DFT results

Q: What does PBEsol ΔSCF on r2SCAN+rVV10 geometries give for a surface Cu atom (bonded to O; 2.8 Å below the adsorbate-free surface's top heavy atom) beside reacted Si2Cl6 (split into Cl4Si2 (on Cu and O) and 2 × Cl (on Cu)) on bare Cu2O(111) (coverage 0.81 per nm²) (remark: its lab check passed, but had no case like this; another termination may be more stable; the surface is metastable, as it has a lower form; other products may be lower; less sure, as electrons probably drifted into a level that the hole pulls down; less sure for a transition metal in a compound)?
A: The core-level Cu 2p3/2 binding-energy shift (relative to the substrate's own line) is -0.13 eV.